Calculated properties

When ZnBeO2 (space group Pna2_1, no. 33) is calculated with a learned potential, harmonic, on a structure that the potential relaxed and DFT didn't, the wavenumber of the lowest-lying q = 0 optical phonon computed with an ML potential (negative for an unstable mode) is 133 cm-1, the highest Γ-point phonon frequency without LO-TO splitting (machine-learning potential) is 833 cm-1, the phonon ω_min over cell-doubling q (ML potential, < 0 if imaginary) is 100 cm-1, the frequency of the most unstable phonon mode with a machine-learned interatomic potential (negative, or 0 if all modes are stable) is 0 cm-1, the highest phonon wavenumber calculated with a machine-learning force field is 958 cm-1 and the mean phonon frequency ⟨ω⟩ (MLIP) is 475 cm-1.
When BaCa2P2 (space group P-3m1) is calculated with a learned potential, harmonic, on a structure that the potential relaxed and DFT didn't, the wavenumber of the lowest-lying q = 0 optical phonon computed with an ML potential (negative for an unstable mode) is 91 cm-1, the highest Γ-point phonon frequency without LO-TO splitting (machine-learning potential) is 259 cm-1, the phonon ω_min over cell-doubling q (ML potential, < 0 if imaginary) is 55 cm-1, the frequency of the most unstable phonon mode with a machine-learned interatomic potential (negative, or 0 if all modes are stable) is 0 cm-1, the highest phonon wavenumber calculated with a machine-learning force field is 321 cm-1 and the mean phonon frequency ⟨ω⟩ (MLIP) is 173 cm-1.
We ran a learned potential, harmonic, on a structure that the potential relaxed and DFT didn't on ZnAlSbTe (space group Pmn2_1, no. 31) and found that its wavenumber of the lowest-lying q = 0 optical phonon computed with an ML potential (negative for an unstable mode) is 51 cm-1, its highest Γ-point phonon frequency without LO-TO splitting (machine-learning potential) is 344 cm-1, its phonon ω_min over cell-doubling q (ML potential, < 0 if imaginary) is 33 cm-1, its frequency of the most unstable phonon mode with a machine-learned interatomic potential (negative, or 0 if all modes are stable) is 0 cm-1, its highest phonon wavenumber calculated with a machine-learning force field is 347 cm-1 and its mean phonon frequency ⟨ω⟩ (MLIP) is 167 cm-1.
When InSbS3 (space group P21/m) is calculated with a learned potential, harmonic, on a structure that the potential relaxed and DFT didn't, the wavenumber of the lowest-lying q = 0 optical phonon computed with an ML potential (negative for an unstable mode) is 25 cm-1, the highest Γ-point phonon frequency without LO-TO splitting (machine-learning potential) is 310 cm-1, the phonon ω_min over cell-doubling q (ML potential, < 0 if imaginary) is 11 cm-1, the frequency of the most unstable phonon mode with a machine-learned interatomic potential (negative, or 0 if all modes are stable) is 0 cm-1, the highest phonon wavenumber calculated with a machine-learning force field is 317 cm-1 and the mean phonon frequency ⟨ω⟩ (MLIP) is 172 cm-1.
We ran a learned potential, harmonic, on a structure that the potential relaxed and DFT didn't on C40 VSi2 (space group P6422) and found that its wavenumber of the lowest-lying q = 0 optical phonon computed with an ML potential (negative for an unstable mode) is 154 cm-1, its highest Γ-point phonon frequency without LO-TO splitting (machine-learning potential) is 427 cm-1, its phonon ω_min over cell-doubling q (ML potential, < 0 if imaginary) is 115 cm-1, its frequency of the most unstable phonon mode with a machine-learned interatomic potential (negative, or 0 if all modes are stable) is 0 cm-1, its highest phonon wavenumber calculated with a machine-learning force field is 465 cm-1 and its mean phonon frequency ⟨ω⟩ (MLIP) is 304 cm-1.
When RbLiHgS2 (space group I-4m2, no. 119) is calculated with a learned potential, harmonic, on a structure that the potential relaxed and DFT didn't, the wavenumber of the lowest-lying q = 0 optical phonon computed with an ML potential (negative for an unstable mode) is 55 cm-1, the highest Γ-point phonon frequency without LO-TO splitting (machine-learning potential) is 329 cm-1, the phonon ω_min over cell-doubling q (ML potential, < 0 if imaginary) is 27 cm-1, the frequency of the most unstable phonon mode with a machine-learned interatomic potential (negative, or 0 if all modes are stable) is 0 cm-1, the highest phonon wavenumber calculated with a machine-learning force field is 369 cm-1 and the mean phonon frequency ⟨ω⟩ (MLIP) is 171 cm-1.
When half-Heusler LiMgAs is calculated with a learned potential, harmonic, on a structure that the potential relaxed and DFT didn't, the wavenumber of the lowest-lying q = 0 optical phonon computed with an ML potential (negative for an unstable mode) is 254 cm-1, the highest Γ-point phonon frequency without LO-TO splitting (machine-learning potential) is 331 cm-1, the phonon ω_min over cell-doubling q (ML potential, < 0 if imaginary) is 93 cm-1, the frequency of the most unstable phonon mode with a machine-learned interatomic potential (negative, or 0 if all modes are stable) is 0 cm-1, the highest phonon wavenumber calculated with a machine-learning force field is 416 cm-1 and the mean phonon frequency ⟨ω⟩ (MLIP) is 235 cm-1.